{"compound": "Si DB with Si_2O backbonding near the HfO2/Si(001) interface", "system": "0.6 Å into the Si from interface 2, the lower (001) face of Si against HfO2, total charge 0, reaction: Si• + H2 → Si-H + H", "method": "HSE06 + transition-state theory with a kT/h prefactor", "remark": "one path at one site in one model; the released atom ends up bonded, not free; this method missed its lab check", "lg(kf/s⁻¹), ZPE-corrected, at 125 °C": 5.9, "lg(kf/s⁻¹), ZPE-corrected, at 400 °C": 9.0, "base-10 logarithm of the reverse rate constant (s⁻¹) including zero-point energy at 125 °C": 5.3, "base-10 logarithm of the reverse rate constant (s⁻¹) including zero-point energy at 400 °C": 8.7}
{"compound": "amorphous SiOCN with 11% H (modelled as Si40O40N18C10H14)", "system": "reaction Si-N + HF → Si-F + H-N of one molecule with one Si-N bond, at one 1.73 Å bond picked for a low transition state, with the attacked Si bonded to 2 O, 1 N and 1 C, and the leaving N to 3 Si at angles of 107° and 135° to the bond", "method": "transition-state theory on r²SCAN+rVV10", "remark": "not checked against measurements; the glass is a bond-switching model; may be several orders of magnitude too high; the highest of 2 saddles; rough, as the saddle's unstable mode wasn't resolved; the attacked bond doesn't fully break; no tunnelling or back reaction", "log10 of the rate constant in s⁻¹ from the pre-reaction complex at 25 °C": 0.1, "decadic logarithm of the rate in s⁻¹, normalised per bond, with the dissolved molecules in equilibrium with 1 bar of gas at 25 °C": 0.1}